First-principles data

With r²SCAN+rVV10, we obtain for Ca and Si co-doped wurtzite GaN (16.7% and 16.7% of cation sites, respectively) ((0001) film, +2% epitaxial strain, one Ga$_{32}$Ca$_8$Si$_8$N$_{48}$ SQS supercell, single-domain state) an e33 (clamped-ion) of -0.66 C m⁻², an e33^int of 1.76 C m⁻² and a clamped-ion component C33 of the elastic tensor of 390 GPa.